First-principles data

crystal	space group	system	method	remark	residual resistivity [μΩ cm]	residual resistivity per defect concentration [μΩ cm per % of sites]
Rh	Fm-3m, cubic	randomly distributed O interstitials, c = 5.8/100 per lattice site, no phonons, direction-averaged	PBEsol + Kubo-Greenwood	not checked against measurements	22.2	3.8